First-principles data

Within DFT (PBEsol), rhombohedral ordered Sc0.5In0.5N (R3m) (+0.8% equibiaxial strain in (0001)) is found to have a relative change in the (0001) interplanar spacing of -0.633 %. Within DFT (PBEsol), trigonal In2GaN3 (P-3m1) (+1% equibiaxial strain in (0001)) is found to have a relative change in the (0001) interplanar spacing of -0.497 %. rhombohedral NaInSe2 (R-3m) (-2.4% equibiaxial strain in (0001)) was studied in DFT (PBEsol), where its relative change in the (0001) interplanar spacing equals 1.743 %. Within DFT (PBEsol), SnGeSSe (R3m) (-1.5% biaxial strain in the (0001) plane) is found to have a relative change in the (0001) interplanar spacing of 1.745 %. rhombohedral Y2C (R-3m) (-3% equibiaxial strain in (0001)) was studied in DFT (PBEsol), where its relative change in the (0001) interplanar spacing equals 1.242 %. Janus SnSSe (+2% equibiaxial strain in (0001)) was studied in PBE+D3(BJ), where its relative change in the (0001) interplanar spacing equals -2.137 %. ScAlN2 (P3m1) (+1.6% biaxial strain in the (0001) plane) was studied in DFT (PBEsol), where its relative change in the (0001) interplanar spacing equals -2.875 %. Within DFT (PBEsol), trigonal BeZnS2 (P3m1) (+1.5% equibiaxial strain in (0001)) is found to have a relative change in the (0001) interplanar spacing of -0.712 %. Within DFT (PBEsol), wurtzite ZnO (-1% equibiaxial strain in (0001)) is found to have a relative change in the (0001) interplanar spacing of 1.005 %. delta′-NbN (P63/mmc) (+2% biaxial strain in the (0001) plane) was studied in DFT (PBEsol), where its relative change in the (0001) interplanar spacing equals -1.052 %. Within DFT (PBEsol), trigonal ordered ZnS0.5Se0.5 (P3m1) (-0.5% equibiaxial strain in (0001)) is found to have a relative change in the (0001) interplanar spacing of 0.315 %. Cu2Al3 (P-3m1) (-2% biaxial strain in the (0001) plane) was studied in DFT (PBEsol), where its relative change in the (0001) interplanar spacing equals 0.906 %. NiAs-type PtSn (-1.2% equibiaxial strain in (0001)) was studied in DFT (PBEsol), where its relative change in the (0001) interplanar spacing equals 0.748 %. Within DFT (PBEsol), trigonal GaBP2 (P3m1) (+1.2% equibiaxial strain in (0001)) is found to have a relative change in the (0001) interplanar spacing of -0.308 %. delafossite AgInO2 (+1% equibiaxial strain in (0001)) was studied in DFT (PBEsol), where its relative change in the (0001) interplanar spacing equals -0.566 %. Within DFT (PBEsol), BeCdSSe (P3m1) (-1.5% biaxial strain in the (0001) plane) is found to have a relative change in the (0001) interplanar spacing of 0.797 %.